Simulation summary

Task: estimate the DFT (LDA) result for AsBiLi₆ (P6̄m2, No. 187).
Answer: volume 17 Å³/atom

Task: estimate the GAM result for LaHfNi2 (Amm2).
Answer: volume 20 Å³/atom